DFT results

- As$_{3}$Cu$_{4}$GeSr$_{2}$ (space group #115), neutral Sr-site vacancy (V$_\text{Sr}$), 30-atom supercell, referenced to the pure elements: r²SCAN E$_{f}$ 3.81 eV
- BCeNi$_{4}$ (space group #191), neutral Ni-site vacancy (V$_\text{Ni}$) (6-fold site), 36-atom supercell, referenced to the pure elements: r²SCAN E$_{f}$ 1.21 eV
- Ca$_{3}$Ni$_{4}$Si$_{4}$ (space group #217), neutral Si-on-Ni antisite defect (Si$_\text{Ni}$), 33-atom supercell, referenced to the pure elements: r²SCAN E$_{f}$ 1.12 eV
- AlGa$_{3}$Ni$_{3}$Pd (space group #146), neutral Ga-on-Pd antisite defect (Ga$_\text{Pd}$), 32-atom supercell, referenced to the pure elements: r²SCAN E$_{f}$ 1.45 eV